Computed values

Compound  Symmetry  System  measured  Method  Result
CuAu-ordered InGaP₂  -  -  Ga0.5In0.5P (R3m): zone-centre LO phonon = 360 cm⁻¹ (film, InP-like LO mode, spontaneously ordered alloy, approximate, Raman scattering)  r2SCAN  phonon cutoff frequency 371 cm⁻¹; zone-center wavenumber νLO of the highest longitudinal mode 368 cm⁻¹; DOS-weighted average phonon frequency ωav 226 cm⁻¹; θD (from mean phonon frequency) 433 K; widest gap in the phonon density of states 90 cm⁻¹; zero-point energy (ZPE) 42.0 meV per atom
ScFe2Si2  Pbcm  -  -  r2SCAN  dν/dP of the highest-wavenumber mode 5.5 cm-1/GPa; −d ln ω_max/d ln V 1.64; minimum mode Grüneisen parameter for frequencies at or above 50 cm-1 0.9; volumetric elastic modulus 146 GPa
SrCrTeO₆  P-31c  -  -  r2SCAN  root-mean-square displacement of Sr along one axis at 298 K 0.091 Å; root-mean-square displacement of Cr along one axis at 298 K 0.075 Å; root-mean-square displacement of Te along one axis at 298 K 0.070 Å; root-mean-square displacement of O along one axis at 298 K 0.092 Å
RhSbAs  P2₁/c  mobile holes (h⁺)  -  HSE06+SOC  S at carrier concentration 1e+18 cm⁻³ and T = 600 K 567 μV K⁻¹; S at carrier concentration 1e+19 cm⁻³ and T = 600 K 454 μV K⁻¹; S at carrier concentration 1e+20 cm⁻³ and T = 600 K 264 μV K⁻¹; S at carrier concentration 1e+21 cm⁻³ and T = 600 K 99 μV K⁻¹